Calculated properties

| Formula | Case | Method | Length of the shortest Si–C bond at the defect center [Å] | Total spin moment m<sub>spin</sub> [μ_B] |
|---|---|---|---|---|
| 4H-CSi | complex of a vanadium dopant on a silicon site and a silicon-on-carbon antisite, 4H structure, net charge +3, Cs-symmetric geometry | r²SCAN | 1.765 | 0 |